First-principles data

Calculations on Al-site P impurity at the edge dislocation (b = 1/2⟨110⟩) in cubic Al (aluminum) in Fm-3m (Burgers vector b = 1/2⟨110⟩, ξ = ⟨112⟩, glide on (111), linear defect density of 1 per 9.8 Å) with PBEsol yield a P nearest-neighbour distance in bulk of 2.8 Å and a net charge on the phosphorus atom from Löwdin population analysis, in the bulk of -0.01 e.
With PBEsol, we obtain for phosphorus replacing molybdenum at the pure screw (1/2)⟨111⟩ dislocation in cubic Mo (molybdenum) in Im-3m (b = 1/2⟨111⟩, line direction ⟨111⟩, defect spacing of 8.1 Å along the line) a P nearest-neighbour distance in bulk of 2.69 Å and a net charge on the phosphorus atom from Löwdin population analysis, in the bulk of -0.19 e.